Simulation summary

Q: What does optB88-vdW//rev-vdW-DF2 give for an adlayer of CH3O on Si-terminated MnP-type RhSi(011) (axes b < a < c) (1.58 nm² cell) (remark: not checked against measurements)?
A: The mean formation energy per adsorbate (0.6 per nm², against CH4(g), H2O(g) and H2(g)) is -0.30 eV, the mean formation energy per adsorbate (2.5 per nm², against CH4(g), H2O(g) and H2(g)) is -0.31 eV and the mean formation energy per adsorbate (5.1 per nm², against CH4(g), H2O(g) and H2(g)) is -0.33 eV.

Task: estimate the rev-vdW-DF2 result for pseudomorphic Ti on clean Ta-terminated θ-TaN(0001) (remark: the same calculation in r2SCAN+rVV10 missed its lab check on wetting).
Answer: energy per atom to add monolayer 1 from the unstrained bulk metal (negative if it wets) -0.35 eV, energy per atom to add monolayer 2 from the unstrained bulk metal 0.01 eV, energy per atom to add monolayer 3 from the unstrained bulk metal 0.06 eV, change in surface energy from the first monolayer, against the bulk metal -0.76 J/m² and binding energy per atom of the first monolayer against free atoms (positive if bound) 5.74 eV

Q: What does RPBE on rescaled r2SCAN geometries give for a free-standing 0.68 nm thick (110) film of Ir (space group Fm-3m) (5 atomic layers, with 9.5 Cl atoms/nm² adsorbed in an ordered layer on the top face) (remark: functionals differ widely on its moments)?
A: The largest atomic magnetic moment is 0.00 μB.

Q: What does r2SCAN with HSE06 band edges give for Se on O's site in rutile SnO2 (space group P42/mnm) (remark: such peaks were too low in GaN)?
A: The emission peak if radiative (hole capture at charge 0) is 0.87 eV.

Task: estimate the ωB97M-V/SMD//B3LYP-D4 with 12 explicit outer waters and a learned potential's vibrations result for the aqueous conversion of [WO3(H3SiO4)]⁻ (tetrahedral, singlet, ligand bound by 1 O, protonated at O ×3) to [WO2(H3SiO4)(OH)2]⁻ (square pyramidal, singlet, ligand bound by 1 O, protonated at O ×3) (balanced by liquid water; ligand, in any protonation state: silicate) (remark: not checked against measurements; unsure by about 10 kJ/mol).
Answer: standard Gibbs energy change at 25 °C 19.0 kJ/mol

Task: estimate the HISS result for Si dangling bond back-bonded to two Si and one O near the HfSiO4/Si(001) interface (0.6 Å into the Si from interface 2, the lower (001) face of Si against HfSiO4, total charge 0, reaction: Si-H → bare Si + H in a nearby bond) (remark: one path at one site in one model; the same calculation in HSE06 missed its lab check).
Answer: forward barrier 3.01 eV

Q: What does r2SCAN+rVV10 give for Te-substitutional Hf in freestanding ML 2H-MoTe2 (remark: a lower bound, as the guest's own compounds aren't counted; not checked against measurements)?
A: The formation energy when neutral (Mo-rich, with Hf from hcp Hf) is 1.80 eV and the formation energy when neutral (Te-rich, with Hf from hcp Hf) is 2.13 eV.

Task: estimate the r2SCAN+rVV10 result for a shorted capacitor of wurtzite Al0.67Sc0.33N (0001) between Pt(111) electrodes (8 cation planes thick, ordered alloy with zigzag chains of the rarer cation, fcc Pt strained to fit the film, abrupt single-domain model, with Al in place of all the outermost cations at its top interface) (remark: not checked against measurements; such voltages were far off in lab checks, mostly with the wrong sign).
Answer: built-in voltage (top electron barrier minus bottom, at zero displacement field) -0.02 V

Q: What does ωB97M-V//PBE0-D3(BJ) give for the gas-phase reaction SiF3(OEt) → SiF3(OH) + C2H4 (remark: not checked against measurements)?
A: The reaction enthalpy at 298 K is 57.8 kJ/mol, the Gibbs energy of reaction at 298 K and 1 bar is 11 kJ/mol, the Gibbs energy of reaction at 500 K and 1 bar is -23 kJ/mol and the Gibbs energy of reaction at 700 K and 1 bar is -58 kJ/mol.

Q: What does B2GP-PLYP-D3(BJ)//ωB97X-D3(BJ) give for the gas-phase dissociative ionization e⁻ + AlH(nBu) → AlH⁺ + nBu + 2 e⁻ (remark: not checked against measurements)?
A: The thermochemical threshold energy at 0 K is 9.88 eV.

Task: estimate the rev-vdW-DF2 result for the formation of CH3CH(CH3)CH3* and Al* from Al(CH3CH(CH2)CH3)* and H* on the Al/Ni-terminated (110) surface of NiAl (remark: this method puts whole depositions too far uphill).
Answer: reaction energy (each species adsorbed separately) 0.52 eV

Q: What does r2SCAN+rVV10 give for the etch step (*O)3SiF + F(g) → (*O)2SiF2 + *O• (F• breaking the Si-O back bond, from the Si side) on SiO2(101) (α-cristobalite) with 4.9 F nm⁻² (1.63 nm² cell)?
A: The Si-F distance at the transition state (a bond that the reaction forms) is 2.15 Å, the Si-O distance at the transition state (a bond that the reaction breaks) is 1.64 Å and the lower bound on the transition state's imaginary frequency is 137 cm-1.

Task: estimate the RPBE on rescaled r2SCAN geometries result for a freestanding 0.75 nm (110) film of cobalt disilicide (space group Fm-3m, no. 225) (4 atomic layers, with 5 H atoms/nm² adsorbed in an ordered layer on the top face, 300 K, current along [1-10]) (remark: not checked against measurements).
Answer: ballistic conductance per width 6.44 G₀/nm, ballistic conductance per cross-sectional area 0.656 ×10¹⁵ S/m², ratio to the bulk's ballistic conductance per area 0.837, ratio to the bulk's conductivity (at the same constant relaxation time) 0.463 and ratio to the clean film's ballistic conductance (along the same crystal direction) 0.899

Task: estimate the r2SCAN-D4//ωB97X-D3(BJ) result for the gas-phase dissociative ionization e⁻ + Mo(C4H6)(CO)3 → Mo(CO)3⁺ + 1,3-C4H6 + 2 e⁻ (ligand: butadiene) (remark: not checked against measurements).
Answer: thermochemical threshold energy at 0 K 10.54 eV

Q: What does r2SCAN meta-GGA give for an In atom (bonded to 6 O; 3.39 Å from the defect) at an O vacancy holding two H (charge +2; as one H on metal and a hydroxyl; the missing O was bonded to 1 In, 1 Ga and 2 Zn; nearest metals Ga at 1.9 Å, Zn at 2.1 Å, Zn at 2.5 Å, In at 2.6 Å and Ga at 3.5 Å) in a-InGaZnO4 (cooling rate 3 K/ps) (remark: not checked against measurements; a learned potential made the glass; includes a lasting rearrangement of the glass; without the cell's charged background, about 0.2 eV higher per unit of positive charge; with the core hole its sign may differ)?
A: The initial-state In 1s binding-energy shift (relative to its element's mean in the defect-free film) is 0.04 eV and the initial-state In 1s binding-energy shift (relative to the same atom without the defect) is -0.21 eV.

Task: estimate the rev-vdW-DF2 result for Si in place of one Mo atom 4.6 Å below the Mo/Si-terminated tetragonal MoSi2(110) surface.
Answer: height of Si above the clean surface's top atoms -4.00 Å, displacement of Si from the lattice site 0.56 Å, distance from Si to the nearest Si 2.47 Å, distance from Si to the nearest Mo 2.79 Å, Bader charge of Si -0.04 e and largest displacement of a host atom 0.31 Å

Q: What does DFT-LDA give for wurtzite-structure Al0.67Sc0.33N with 4.17% of its cation sites occupied by Y (stress-free, one quasi-random Al30Sc16Y2N48 cell, single domain) (remark: not checked against measurements)?
A: The piezoelectric constant e33 is 2.98 C/m², the piezoelectric constant e31 is -0.83 C/m², the piezoelectric constant e15 is -0.26 C/m² and the piezoelectric constant e31,f of a clamped film is -3.23 C/m².

Q: What does r2SCAN meta-GGA give for the point defect Mn(Al) in wurtzite aluminum nitride (in its lowest form at each charge) (remark: not checked against measurements)?
A: The relaxation volume (charge +1, Fermi level at the valence band top) is 0.9 Å³, the relaxation volume (charge +1, Fermi level at the conduction band bottom) is 7.6 Å³, the slope of the formation energy with tensile biaxial strain in the (001) plane (charge +1, Fermi level at the valence band top) is 36 meV/%, the slope of the formation energy with tensile strain under uniaxial stress along [100] (charge +1, Fermi level at the valence band top, minimum over orientations) is -25 meV/% and the slope of the formation energy with tensile strain under uniaxial stress along [100] (charge +1, Fermi level at the valence band top, maximum over orientations) is 32 meV/%.

Task: estimate the r2SCAN meta-GGA result for interstitial H in amorphous In-Ga oxide (In:Ga = 3:1) (charge +1, as a hydroxyl whose O is bonded to In at 2.21 Å, In at 2.25 Å, In at 2.41 Å, with the next O 2.29 Å from H) (remark: a learned potential made the glass; this method's wavenumbers just missed their lab check).
Answer: harmonic O-H stretch wavenumber 3618 cm-1, O-H bond length 0.973 Å and Bader charge of H 0.60 e

Q: What does transition-state theory on optB88-vdW//r2SCAN+rVV10 give for the reaction N-H* + MoCl5 → N-MoCl4* + HCl at a full inhibitor layer of pinacolborane (bound by HBpin + H* → BC6H12O2* + H2; 1.7 per nm²) on amorphous Si3N4 with 4.3 NH2 and 4.3 NH per nm² (1.16 nm² cell, gas at 10 Pa) (remark: not checked against measurements; its edge-sharing tetrahedra may be unusually reactive; one patch of a glass that a learned potential made; other bonds change too; the slab has a lower form; with estimated vibrations)?
A: The log10 of the reverse rate constant in s⁻¹ (400 °C) is 6.0, the Arrhenius activation energy of desorption of the gaseous product (400 °C) is 0.44 eV and the log10 of the rate constant of desorption of the gaseous product in s⁻¹ (400 °C) is 12.7.

Task: estimate the dielectric-dependent range-separated hybrid r2SCAN result for C on B's site beside P on N's site in free-standing monolayer h-BN (remark: such values missed their lab check).
Answer: transition level above valence band (+1/0) 3.62 eV, transition level relative to the vacuum level (+1/0) -4.23 eV, transition level above valence band (0/-1) 6.94 eV and transition level relative to the vacuum level (0/-1) -0.91 eV

Task: estimate the ωB97M-V without VV10//ωB97X-D3(BJ) result for gaseous AcOH (name: acetic acid).
Answer: dipole moment 1.77 D and mean static electronic polarizability 5.06 Å³

Task: estimate the PBEsol + Boltzmann transport with a constant mean free path result for lithium copper phosphide (Li2CuP) (space group P6_3/mmc, no. 194) (r2SCAN structure) (remark: not checked against measurements).
Answer: transverse orbital magnetoresistance Δρ/ρ (averaged over three axes, with field times mean free path at 100 T nm) 1.7 %, transverse orbital magnetoresistance Δρ/ρ (averaged over three axes, with field times mean free path at 1000 T nm) 45 %, longitudinal orbital magnetoresistance Δρ/ρ (averaged over three axes, with field times mean free path at 100 T nm) 0.11 % and longitudinal orbital magnetoresistance Δρ/ρ (averaged over three axes, with field times mean free path at 1000 T nm) 1.9 %

Q: What does dielectric-dependent range-separated hybrid r2SCAN give for Ru adatom on free-standing monolayer 2H-WSe2?
A: The most stable charge with Fermi level in mid gap is 0.00 e, the highest stable charge is 1 e and the lowest stable charge is -1 e.

Q: What does r2SCAN+rVV10 give for layered hexagonal Al0.67Sc0.33N doped with 16.7 cat% B, held flat (clamped to the wurtzite phase's (0001) plane at 0% biaxial strain, one quasi-random Al24Sc16B8N48 cell)?
A: The effective coordination number of N is 2.5 and the mean bond length of N is 1.728 Å.

Task: estimate the LAK on r2SCAN geometries result for a Ga atom (bonded to 4 O and 1 H; to 4 O without the defect; 1.99 Å from the defect) at an O vacancy holding two H (charge 0; as two H on metals; the missing O was bonded to 3 Ga; nearest metals Ga at 2.0 Å, Ga at 2.0 Å, Ga at 2.5 Å, Ga at 3.2 Å and Ga at 3.6 Å) in amorphous ternary oxide containing indium and gallium in a mole ratio of 1 to 5 (remark: such values missed their lab check; a learned potential made the glass).
Answer: quadrupole coupling C_Q of ⁷¹Ga 15.3 MHz

Q: What does rev-vdW-DF2 give for an ordered monolayer of the carboxylic acid C13H26O2 (R-COOH → RCOO* + ½ H2, R = dodecyl) on pristine (110) facet of Mo (4.09 molecules per nm², 2 per cell) (remark: this kind of calculation missed its lab check; such tilts were far too large; a carboxylate has bent over, and binds through its carbon too)?
A: The mean tilt of the tails from the surface normal is 46.5 degrees.

Q: What does optB88-vdW//rev-vdW-DF2 give for MoBr adsorbed on the Mo/N-terminated (001) surface of β-Mo2N (remark: the same calculation in rev-vdW-DF2 missed its lab check)?
A: The formation energy (against Mo(s), HBr(g) and H2(g)) is -0.58 eV.

Q: What does r2SCAN+rVV10//rev-vdW-DF2 give for the surface dissociation step Ti(NH)Br2* + * → TiNBr2* + H* on N/Ti-terminated TiN(100) (remark: this method puts whole depositions too far uphill)?
A: The reaction energy (each species adsorbed separately) is 0.57 eV.

Q: What does transition-state theory on optB88-vdW//r2SCAN+rVV10 give for the reaction C2H5S* + H* → EtSH at a full inhibitor layer of ethanethiol (bound by EtSH + OH* → C2H5S* + H2O; 4.5 per nm²) on a-Al2O3 slab with 7.2 surface OH per nm² (1.11 nm² cell) (remark: r2SCAN+rVV10 missed its lab check on layers' densities and losses; an unconfirmed saddle; one patch of a glass that a learned potential made; the slab has a lower form; with estimated vibrations)?
A: The log10 of the net rate per site in s⁻¹, ignoring competing reactions (150 °C) is -5.4, the log10 of the net rate per site in s⁻¹, ignoring competing reactions (250 °C) is -1.0, the log10 of the net rate per site in s⁻¹, ignoring competing reactions (350 °C) is 1.9 and the log10 of the net rate per site in s⁻¹, ignoring competing reactions (450 °C) is 3.9.

Task: estimate the PBE0-D3(BJ) on r2SCAN+rVV10 geometries result for one HF molecule in hydrogenated amorphous silicon-carbon alloy (a-SiC:H) with 42 at.% H (model composition Si40C44H60) (at one cell's bottleneck, in a ring of 9 Si and 9 C atoms, centred 1.58 Å from the nearest atom of the undisturbed glass, closest contact H to H 1.51 Å) (remark: not checked against measurements; the glass is a bond-switching model).
Answer: barrier to permeation (highest point of the easiest path through the glass, relative to the free gas) 0.73 eV and barrier to diffusion (highest point of the easiest path through the glass, relative to the lowest site) 1.11 eV

Q: What does r2SCAN meta-GGA give for the C(i)–C(i) center in diamond (carbon) (in its lowest form at each charge)?
A: The lowest principal value of the elastic dipole (positive if it expands the crystal) (charge -1, Fermi level at the valence band top) is 31.6 eV, the middle principal value of the elastic dipole (positive if it expands the crystal) (charge -1, Fermi level at the valence band top) is 58.2 eV and the highest principal value of the elastic dipole (positive if it expands the crystal) (charge -1, Fermi level at the valence band top) is 90.2 eV.